Simulation summary

Crystal  Symmetry  Case  Theory  Remark  Result
cubic Ir (iridium)  Fm-3m  randomly placed S atoms on Ir sites, 12.0 per 100 lattice sites  PBEsol  many defects may have changed form on relaxing; not fully relaxed  typical dNN(S–S) 3.07 Å; typical separation of S from its nearest Ir neighbour 2.30 Å; typical dNN(Ir–Ir) 2.67 Å
product complex of the gas-phase ligand exchange Ta((CH3)3CN)(N(CH3)2)3 + SiH2I2 → Ta((CH3)3CN)(N(CH3)2)2I + SiH2IN(CH3)2  -  singlet  PW6B95-D3(BJ)//ωB97X-D3(BJ)  not checked against measurements  298 K enthalpy referenced to the isolated reactants -153.2 kJ mol⁻¹
a free-standing (011) film of 6 cation layers cut from polar orthorhombic (Pca21) ZrO2  -  polar axis c, bare  r2SCAN on r2SCAN+rVV10 geometries  not checked against measurements; it may have no barrier to the lower form; only metastable  vacuum level on the side the polarization points toward minus that on the opposite side -1.07 eV
clean (100) face of germanium with p(2×2)-ordered buckled dimers  -  band of the umbrella of CH3 bonded to C (mixed with the wag of CH2 bonded to C and N; 4 modes per cell) at the reacting site after the step Hf(NEtMe)4 → Hf(NEtMe)3* + NEtMe*, 1.3 nm² cell  PBEsol  not checked against measurements; another conformer than in r2SCAN+rVV10; the product may have lower forms; rough, from few k-points  integrated IR absorption intensity per cell, summed over both in-plane polarisations 110 km/mol
N–H scission of adsorbed N,N'-dimethylacetamidine to adsorbed N,N'-dimethylacetamidinate and adsorbed H on Al/Ru-terminated RuAl(110)  -  HMe-amd: N,N'-dimethylacetamidine, Me-amd: N,N'-dimethylacetamidinate  harmonic transition-state theory on r2SCAN+rVV10//rev-vdW-DF2  the same calculation in rev-vdW-DF2 missed its lab check on barriers; the slab's lower magnetic state isn't used  log10 k_fwd (s⁻¹) at 200 °C 5.9; log10 k_fwd (s⁻¹) at 300 °C 7.4; log10 k_fwd (s⁻¹) at 400 °C 8.5; log10 kb (s⁻¹ per site, unit coverages) at 300 °C 1.7; log10 of the reactive sticking coefficient at 300 °C 0.0
hydroxylated w-ZnO(0001) with a bridging OH coverage of 5.6 nm⁻²  -  N atom (in C4H12InN2; bonded to 2 C and In) of the adsorbed product of the step O-H* + In(NMe2)3 → O-In(NMe2)2* + HNMe2, coverage 0.92 per nm²  r2SCAN+rVV10  the slab has an unscreened polarization field; the product may have lower forms  N–C bond length 1.44 Å; N–In bond length 2.06 Å; vertical position with respect to the top non-H surface atom prior to adsorption 3.6 Å
amorphous mixed oxide of indium, gallium and zinc in the atomic proportions 1:4:1  -  Ga atom (bonded to 4 O; to 5 O without the defect; 3.23 Å from the defect) at interstitial H (charge -1; as H on metal; nearest metals Ga at 1.7 Å, Zn at 1.9 Å, Ga at 2.5 Å, Ga at 2.6 Å and Ga at 3.2 Å)  LAK on r2SCAN geometries  such values missed their lab check; a learned potential made the glass; usually not the lowest form at this charge  NQCC C_Q for Ga-71 15.5 MHz
Si(100)-(2×1):F with one F per dimer Si atom  -  one impact of a neutral 50 eV Ar atom, incident at 75° from the normal, on a line that passes 1.24 Å from F 1.5 Å above the top and 0.74 Å from F 1.5 Å above the top, slab at 0 K, depths below the host's highest atom, negative above it  r2SCAN molecular dynamics  one trajectory, not a mean  distance from the projectile to the nearest atom at 26 fs 2.45 Å; distance from the projectile to the nearest atom at 30.2 fs 1.96 Å; distance from the projectile to the nearest atom at 35.5 fs 1.67 Å; distance from the projectile to the nearest atom at 43.7 fs 2.14 Å; distance from the projectile to the nearest atom at 61.8 fs 2.04 Å; distance from the projectile to the nearest atom at 80.1 fs 3.13 Å
V_O near the interfaces of a HfO2/SiO2 bilayer on Si(110)  -  0.4 Å into the amorphous SiO2 from interface 3, the second interface of SiO2 with HfO2, total charge 0, reaction: Si-Si + H2 → Si-H + H-Si  r2SCAN+rVV10  one path at one site in one model; not checked against measurements  ETS − E(site⁰) − E(H2, gas) 2.36 eV; EFS relative to neutral site + H2(g) -0.04 eV
the second intermediate in the aqueous cleavage of the Si-N bond of SiF3-NHSiH3 (a cluster model of silicon nitride) by acid hydrolysis with H3O⁺  -  2 further explicit waters, etchant at 1 mol/L, associative path; at this point: adduct  ωB97M-V/SMD//B3LYP-D4  -  Wiberg bond order (WBO) of the silicon–nitrogen bond to the leaving group 0.47; IAO charge on the central Si atom 2.04 e; IAO-derived partial atomic charge on the N being displaced -0.95 e; Wiberg bond index of the newly formed Si–O bond 0.62
PtF6 adsorbed on Si-terminated PtSi(011) (axes b < a < c) precovered with 17.7 Pt per nm²  -  1.58 nm² cell  r2SCAN+rVV10//rev-vdW-DF2  the same calculation in rev-vdW-DF2 missed its lab check on clean surfaces; an adsorbed state may be short-lived; it may split as it lands  change in adsorption energy relative to the clean surface (positive = weaker binding) 2.80 eV
antipolar o-Hf0.5Zr0.5O2 (Pbca) with 3.12% Ba cation substitution compensated by 1.56% vacancies on the O sublattice  -  clamped to the polar phase's (111) plane at +3% biaxial strain, in its own lowest orientation, one quasi-random Zr16Hf15BaO63 cell  r2SCAN+rVV10  -  Q_Bader(Ba), mean 1.55 e; Q_Bader(Hf), mean 2.73 e; Q_Bader(Zr), mean 2.69 e; Q_Bader(O), mean -1.36 e
4H-silicon carbide  -  complex formed by a chlorine-on-carbon substitution and a magnesium-on-silicon substitution (ClC–MgSi), 4H polytype, charge +1, on the C site with 4 Si at 1.89 Å and the Si site with 4 C at 1.89 to 1.90 Å, atom: Cl with 3 Si at 2.24 to 2.31 Å and 1 Mg at 2.33 Å, part of the defect  r2SCAN ΔSCF  such values missed their lab check, which had only other elements  ΔEB(Cl 2p) relative to Cl_C (q = +3) -0.90 eV; Cl 2p initial-state CLS vs. Cl_C (q = +3) -1.05 eV; final-state contribution to the Cl 2p core-level shift relative to Cl on the C site in charge state +3 0.15 eV
the reaction cyclo[CH2CH2CH2CHCHCH]* → chd* + H* on Mo/Si-terminated tetragonal MoSi2(110)  -  chd: 1,3-cyclohexadiene  rev-vdW-DF2  not checked against measurements  reaction energy with each species adsorbed separately -0.08 eV
InGaZnO4 (R3m) with W on 6.25% of the Ga sites (7.7×10²⁰ cm⁻³)  -  crystal with Ga and Zn in separate layers, periodic array of neutral dopants, at the undoped r2SCAN lattice, site symmetry 3m, no spin-orbit coupling  LAK on r2SCAN geometries  the same calculation in HSE06 missed its lab check; another form is close in energy, and other methods may prefer it  theoretical band gap change of the undoped host at the same electron concentration in a jellium background 0.010 eV; optical bandgap increase of the undoped host with as many excess electrons in a homogeneous neutralizing background 0.990 eV; electron optical effective mass (undoped host, same electron concentration, jellium background) 0.393 mₑ; intraband plasma frequency of the pure host at equal electron doping with a homogeneous neutralizing background 1.64 eV
a shorted capacitor of wurtzite Al0.86Sc0.14N (0001) between W-ended WN(0001) electrodes  -  8 cation planes thick, ordered alloy with zigzag chains of the rarer cation, NiAs-type WN strained to fit the film, abrupt single-domain model  PBEsol on r2SCAN+rVV10 geometries  the same calculation in r2SCAN+rVV10 missed its lab check; includes any change in the interface's bonding  change in the interfacial barrier EC − EF on ferroelectric switching (P away from minus toward the electrode) -0.70 eV